Calculated properties

formula, space group, system, theory, remark, result
Ba(BF4)F, Pmn21, n-type carriers, r2SCAN+SOC, -, S at carrier concentration 1e+18 cm⁻³ and T = 900 K -583 μV K⁻¹; S at carrier concentration 1e+19 cm⁻³ and T = 900 K -386 μV K⁻¹; S at carrier concentration 1e+20 cm⁻³ and T = 900 K -202 μV K⁻¹; S at carrier concentration 1e+21 cm⁻³ and T = 900 K -96 μV K⁻¹
calciotantite (CaTa4O11), -, n-type carriers, HSE06+SOC, -, S at carrier concentration 1e+18 cm⁻³ and T = 900 K -789 μV K⁻¹; S at carrier concentration 1e+19 cm⁻³ and T = 900 K -591 μV K⁻¹; S at carrier concentration 1e+20 cm⁻³ and T = 900 K -393 μV K⁻¹; S at carrier concentration 1e+21 cm⁻³ and T = 900 K -202 μV K⁻¹
CaFe2O4-type BaLa2O4, -, n-type carriers, r2SCAN+SOC, -, S at carrier concentration 1e+18 cm⁻³ and T = 900 K -623 μV K⁻¹; S at carrier concentration 1e+19 cm⁻³ and T = 900 K -425 μV K⁻¹; S at carrier concentration 1e+20 cm⁻³ and T = 900 K -231 μV K⁻¹; S at carrier concentration 1e+21 cm⁻³ and T = 900 K -68 μV K⁻¹
Ca2AlNbO6, P21/c, n-type carriers, HSE06+SOC, -, S at carrier concentration 1e+18 cm⁻³ and T = 900 K -807 μV K⁻¹; S at carrier concentration 1e+19 cm⁻³ and T = 900 K -608 μV K⁻¹; S at carrier concentration 1e+20 cm⁻³ and T = 900 K -411 μV K⁻¹; S at carrier concentration 1e+21 cm⁻³ and T = 900 K -222 μV K⁻¹
GeIrTe, P21/c, n-type carriers, HSE06+SOC, -, S at carrier concentration 1e+18 cm⁻³ and T = 900 K -749 μV K⁻¹; S at carrier concentration 1e+19 cm⁻³ and T = 900 K -561 μV K⁻¹; S at carrier concentration 1e+20 cm⁻³ and T = 900 K -366 μV K⁻¹; S at carrier concentration 1e+21 cm⁻³ and T = 900 K -181 μV K⁻¹
Ba2Sr2As2O, I4/mmm, free holes, HSE06+SOC, -, S at carrier concentration 1e+18 cm⁻³ and T = 900 K 567 μV K⁻¹; S at carrier concentration 1e+19 cm⁻³ and T = 900 K 376 μV K⁻¹; S at carrier concentration 1e+20 cm⁻³ and T = 900 K 202 μV K⁻¹; S at carrier concentration 1e+21 cm⁻³ and T = 900 K 110 μV K⁻¹
TaGa3, I4/mmm, electrons, r2SCAN+SOC, "The undoped crystal's own electrons and holes change the coefficient by 10 μV/K or more up to 10²¹ per cm³ at 300 K, up to 10²¹ at 600 K and up to 10²¹ at 900 K, and the second set's often at heavier doping and lower temperature too. Those values hang on the overlap, and on giving electrons and holes the same relaxation time. HSE06 gives these bands no gap", S at carrier concentration 1e+18 cm⁻³ and T = 900 K -30 μV K⁻¹; S at carrier concentration 1e+19 cm⁻³ and T = 900 K -31 μV K⁻¹; S at carrier concentration 1e+20 cm⁻³ and T = 900 K -34 μV K⁻¹; S at carrier concentration 1e+21 cm⁻³ and T = 900 K -61 μV K⁻¹
ordered GeTe0.75Se0.25, R3m, n-type carriers, r2SCAN+SOC, "The undoped crystal's own electrons and holes change the coefficient by 10 μV/K or more up to 10¹⁸ per cm³ at 300 K, up to 10¹⁹ at 600 K and up to 10²⁰ at 900 K, and the second set's often at heavier doping and lower temperature too. Those values, of which some even have their sign reversed, hang on the gap, and on giving electrons and holes the same relaxation time. r2SCAN usually makes a gap too narrow. HSE06 gives these bands a gap of 0.42 eV", S at carrier concentration 1e+18 cm⁻³ and T = 900 K 106 μV K⁻¹; S at carrier concentration 1e+19 cm⁻³ and T = 900 K 25 μV K⁻¹; S at carrier concentration 1e+20 cm⁻³ and T = 900 K -178 μV K⁻¹; S at carrier concentration 1e+21 cm⁻³ and T = 900 K -136 μV K⁻¹
Hf3SiO8, I-42m, n-type carriers, HSE06+SOC, -, S at carrier concentration 1e+18 cm⁻³ and T = 900 K -812 μV K⁻¹; S at carrier concentration 1e+19 cm⁻³ and T = 900 K -614 μV K⁻¹; S at carrier concentration 1e+20 cm⁻³ and T = 900 K -416 μV K⁻¹; S at carrier concentration 1e+21 cm⁻³ and T = 900 K -225 μV K⁻¹
Ti(AsO4)F, C2/c, n-type carriers, HSE06+SOC, -, S at carrier concentration 1e+18 cm⁻³ and T = 900 K -823 μV K⁻¹; S at carrier concentration 1e+19 cm⁻³ and T = 900 K -624 μV K⁻¹; S at carrier concentration 1e+20 cm⁻³ and T = 900 K -426 μV K⁻¹; S at carrier concentration 1e+21 cm⁻³ and T = 900 K -231 μV K⁻¹
LiHoO2, P21/c, n-type carriers, HSE06, -, S at carrier concentration 1e+18 cm⁻³ and T = 900 K -538 μV K⁻¹; S at carrier concentration 1e+19 cm⁻³ and T = 900 K -341 μV K⁻¹; S at carrier concentration 1e+20 cm⁻³ and T = 900 K -159 μV K⁻¹
AgNbO3, Pm-3m, electrons, r2SCAN+SOC, -, S at carrier concentration 1e+18 cm⁻³ and T = 900 K -724 μV K⁻¹; S at carrier concentration 1e+19 cm⁻³ and T = 900 K -526 μV K⁻¹; S at carrier concentration 1e+20 cm⁻³ and T = 900 K -329 μV K⁻¹; S at carrier concentration 1e+21 cm⁻³ and T = 900 K -143 μV K⁻¹
BaNiC2, Amm2, electrons, r2SCAN+SOC, "The undoped crystal's own electrons and holes change the coefficient by 10 μV/K or more up to 10¹⁸ per cm³ at 300 K, up to 10¹⁹ at 600 K and up to 10²⁰ at 900 K, and the second set's often at heavier doping and lower temperature too. Those values hang on the gap, and on giving electrons and holes the same relaxation time. r2SCAN usually makes a gap too narrow. HSE06 gives these bands a gap of 0.77 eV", S at carrier concentration 1e+18 cm⁻³ and T = 900 K -82 μV K⁻¹; S at carrier concentration 1e+19 cm⁻³ and T = 900 K -106 μV K⁻¹; S at carrier concentration 1e+20 cm⁻³ and T = 900 K -253 μV K⁻¹; S at carrier concentration 1e+21 cm⁻³ and T = 900 K -195 μV K⁻¹
CdInAsS, R3m, free holes, r2SCAN+SOC, "The undoped crystal's own electrons and holes change the coefficient by 10 μV/K or more up to 10¹⁸ per cm³ at 600 K and up to 10¹⁹ at 900 K, and the second set's often at heavier doping and lower temperature too. Those values, of which some even have their sign reversed, hang on the gap, and on giving electrons and holes the same relaxation time. r2SCAN usually makes a gap too narrow. HSE06 gives these bands a gap of 0.80 eV", S at carrier concentration 1e+18 cm⁻³ and T = 900 K -5 μV K⁻¹; S at carrier concentration 1e+19 cm⁻³ and T = 900 K 377 μV K⁻¹; S at carrier concentration 1e+20 cm⁻³ and T = 900 K 227 μV K⁻¹; S at carrier concentration 1e+21 cm⁻³ and T = 900 K 94 μV K⁻¹
Ba2SrTeO6, R-3, free holes, r2SCAN+SOC, -, S at carrier concentration 1e+18 cm⁻³ and T = 900 K 887 μV K⁻¹; S at carrier concentration 1e+19 cm⁻³ and T = 900 K 688 μV K⁻¹; S at carrier concentration 1e+20 cm⁻³ and T = 900 K 490 μV K⁻¹; S at carrier concentration 1e+21 cm⁻³ and T = 900 K 293 μV K⁻¹
CuInTiS4, Imma, holes, r2SCAN+SOC, "The undoped crystal's own electrons and holes change the coefficient by 10 μV/K or more up to 10¹⁹ per cm³ at 300 K, up to 10²⁰ at 600 K and up to 10²¹ at 900 K, and the second set's often at heavier doping and lower temperature too. Those values hang on the gap, and on giving electrons and holes the same relaxation time. r2SCAN can close a real gap. HSE06 gives these bands a gap of 0.58 eV", S at carrier concentration 1e+18 cm⁻³ and T = 900 K 15 μV K⁻¹; S at carrier concentration 1e+19 cm⁻³ and T = 900 K 22 μV K⁻¹; S at carrier concentration 1e+20 cm⁻³ and T = 900 K 87 μV K⁻¹; S at carrier concentration 1e+21 cm⁻³ and T = 900 K 148 μV K⁻¹
YBiO3, C2/m, free holes, r2SCAN+SOC, -, S at carrier concentration 1e+18 cm⁻³ and T = 900 K 765 μV K⁻¹; S at carrier concentration 1e+19 cm⁻³ and T = 900 K 566 μV K⁻¹; S at carrier concentration 1e+20 cm⁻³ and T = 900 K 368 μV K⁻¹; S at carrier concentration 1e+21 cm⁻³ and T = 900 K 173 μV K⁻¹
dithallium tritelluride, C2/c, free holes, r2SCAN+SOC, "The undoped crystal's own electrons and holes change the coefficient by 10 μV/K or more up to 10¹⁸ per cm³ at 600 K and up to 10¹⁹ at 900 K, and the second set's often at heavier doping and lower temperature too. Those values, of which some even have their sign reversed, hang on the gap, and on giving electrons and holes the same relaxation time. r2SCAN usually makes a gap too narrow. HSE06 gives these bands a gap of 0.68 eV", S at carrier concentration 1e+18 cm⁻³ and T = 900 K -174 μV K⁻¹; S at carrier concentration 1e+19 cm⁻³ and T = 900 K 155 μV K⁻¹; S at carrier concentration 1e+20 cm⁻³ and T = 900 K 306 μV K⁻¹; S at carrier concentration 1e+21 cm⁻³ and T = 900 K 132 μV K⁻¹
LuGaO3, P63cm, n-type carriers, r2SCAN+SOC, -, S at carrier concentration 1e+18 cm⁻³ and T = 900 K -511 μV K⁻¹; S at carrier concentration 1e+19 cm⁻³ and T = 900 K -315 μV K⁻¹; S at carrier concentration 1e+20 cm⁻³ and T = 900 K -141 μV K⁻¹
Ag3CuIn4Te8, P-4, n-type carriers, r2SCAN+SOC, "The undoped crystal's own electrons and holes change the coefficient by 10 μV/K or more up to 10¹⁸ per cm³ at 600 K and up to 10¹⁸ at 900 K, and the second set's often at heavier doping and lower temperature too. Those values hang on the gap, and on giving electrons and holes the same relaxation time. r2SCAN usually makes a gap too narrow. HSE06 gives these bands a gap of 0.77 eV", S at carrier concentration 1e+18 cm⁻³ and T = 900 K -180 μV K⁻¹; S at carrier concentration 1e+19 cm⁻³ and T = 900 K -152 μV K⁻¹; S at carrier concentration 1e+20 cm⁻³ and T = 900 K -110 μV K⁻¹
KZnAs, P63/mmc, n-type carriers, r2SCAN+SOC, -, S at carrier concentration 1e+18 cm⁻³ and T = 900 K -383 μV K⁻¹; S at carrier concentration 1e+19 cm⁻³ and T = 900 K -209 μV K⁻¹; S at carrier concentration 1e+20 cm⁻³ and T = 900 K -127 μV K⁻¹
Ba4O3, P-43m, holes, HSE06+SOC, -, S at carrier concentration 1e+18 cm⁻³ and T = 900 K -55 μV K⁻¹; S at carrier concentration 1e+19 cm⁻³ and T = 900 K 43 μV K⁻¹; S at carrier concentration 1e+20 cm⁻³ and T = 900 K 275 μV K⁻¹; S at carrier concentration 1e+21 cm⁻³ and T = 900 K 129 μV K⁻¹
Al2WO6, P42/mnm, n-type carriers, HSE06+SOC, -, S at carrier concentration 1e+18 cm⁻³ and T = 900 K -655 μV K⁻¹; S at carrier concentration 1e+19 cm⁻³ and T = 900 K -457 μV K⁻¹; S at carrier concentration 1e+20 cm⁻³ and T = 900 K -263 μV K⁻¹; S at carrier concentration 1e+21 cm⁻³ and T = 900 K -100 μV K⁻¹
Hf2N2S, Immm, free holes, HSE06+SOC, -, S at carrier concentration 1e+18 cm⁻³ and T = 900 K 622 μV K⁻¹; S at carrier concentration 1e+19 cm⁻³ and T = 900 K 424 μV K⁻¹; S at carrier concentration 1e+20 cm⁻³ and T = 900 K 230 μV K⁻¹; S at carrier concentration 1e+21 cm⁻³ and T = 900 K 70 μV K⁻¹